First-principles data

Compound & Symmetry & System & Method & Remark & Result \\
\hline
cubic Y2O3 & - & Ge substituting for Y (GeY), 6-fold O-coordinated Y site, mean distance 2.28 Å, total magnetic moment 1 μB for q = -2 and 0 μB for q = -3 & hybrid DFT (HSE06) & - & (2−/3−) charge transition level above the VBM 5.28 eV; (2−/3−) charge transition level below the CBM 0.38 eV \\
2H-MoS2 & P63/mmc & C on S's site next to Re on Mo's site, 2H polytype, at the measured lattice, charge -1 & DFT (r2SCAN) & such values missed their lab check, which had only other elements & initial-state S 2p core-level binding-energy shift relative to the perfect crystal, averaged over 2 atoms 4.0 Å from the defect center -0.51 eV; ΔE_B(Mo 3d) w.r.t. perfect bulk (initial-state approx., 1 atom, 4.1 Å from defect center) -0.39 eV; initial-state S 2p core-level binding-energy shift relative to the perfect crystal, averaged over 2 atoms 4.4 Å from the defect center -0.46 eV \\